BaSr3Cl4Br4 (I4mm)
functional: PBEsol
energy of formation: -2.45 eV per atom

InAl$_{2}$PAs$_{2}$ (No. 156)
functional: PBEsol
energy of formation: -0.36 eV per atom

CsRbYInO4 (P2/m)
functional: r2SCAN
energy of formation: -2.28 eV per atom

CdZnTe2 (Pmm2)
functional: r2SCAN+rVV10
energy of formation: -0.51 eV per atom

Sn$_{2}$HfS$_{3}$Se$_{3}$ (No. 156)
functional: rVV10
energy of formation: -0.75 eV per atom

Na2MgZnAs2 (P-4m2)
functional: r2SCAN
energy of formation: -0.55 eV per atom

InAl2Sn (Fm-3m)
functional: HSE06
energy of formation: 0.25 eV per atom

LaCu2BiO2Se2 (P4mm)
functional: HSE06
energy of formation: -1.44 eV per atom

Cs$_{2}$Na$_{2}$HgSb$_{2}$ (No. 166)
functional: LDA
energy of formation: -0.44 eV per atom

Nb$_{2}$TiSnS$_{8}$ (No. 2)
functional: vdW-DF2
energy of formation: -1.03 eV per atom

Na$_{2}$BaS$_{2}$ (No. 164)
functional: r2SCAN
energy of formation: -1.74 eV per atom

Ba$_{2}$AuSb (No. 225)
functional: PBEsol
energy of formation: -0.93 eV per atom